DFT results

When rhombohedral ordered Mg0.5Hg0.5S (11-20) (R3m) (t_film = 6.1 Å) is calculated with LDA, the E_vac − E_VBM is 6.04 eV.
When orthorhombic LiBiI4 (110) (Imma) (t_film = 12.5 Å) is calculated with PBEsol, the E_vac − E_VBM is 5.89 eV.
When rhombohedral LuInO3 (0001) (R-3) (t_film = 9.8 Å) is calculated with r²SCAN+D3(BJ), the E_vac − E_VBM is 3.90 eV.
When a sheet of SnBiSbS4 is calculated with r2SCAN (remark: doubtful), the E_vac − E_VBM is 6.03 eV.
We ran r2SCAN on a sheet of WMoO6 (Pm) (1 layer) (remark: doubtful) and found that its E_vac − E_VBM is 9.08 eV.
We ran PBE on monoclinic Ge2Sc2Se2Te3 (010) (Cm) (t_film = 5.7 Å) and found that its E_vac − E_VBM is 4.70 eV.
We ran PBE on a (110) slab of periclase (magnesium oxide) (t_film = 13.5 Å) and found that its E_vac − E_VBM is 4.67 eV. When MgO (Fm-3m) is measured, the ionisation energy is 9.1 eV (UPS).
When rhombohedral ScGaO3 (11-20) (R3c) (t_film = 7.7 Å) is calculated with r2SCAN, the E_vac − E_VBM is 7.01 eV.
We ran PBEsol on zircon-type hafnium silicate (110) (t_film = 4.6 Å) and found that its E_vac − E_VBM is 7.86 eV.
When tetragonal ordered TlAl0.5In0.5Se2 (100) (I-42m) (t_film = 4.0 Å) is calculated with r2SCAN, the E_vac − E_VBM is 5.87 eV.
When monoclinic ordered Zr0.5Ti0.5O2 (110) (C2/m) (t_film = 7.3 Å) is calculated with PBEsol, the E_vac − E_VBM is 7.40 eV.
When a sheet of In2SeS (P63mc) (1 layer) is calculated with HSE06@PBE (remark: doubtful), the E_vac − E_VBM is 6.56 eV.
When silicon-III (110) (H-passivated thin film, t = 4.7 Å) is calculated with WC, the E_vac − E_VBM is 5.05 eV.
We ran PBEsol on the (110) surface of K2TlIn (F-43m) (5.8 Å film) and found that its E_vac − E_VBM is 0.96 eV.
We ran r2SCAN on a sheet of 2H-WTe2 (P63/mmc) (2 layers) and found that its E_vac − E_VBM is 4.76 eV.
When zinc-blende Si0.5Ge0.5 (110) (F-43m) (H-passivated thin film, t = 6.0 Å) is calculated with RPBE, the E_vac − E_VBM is 4.71 eV.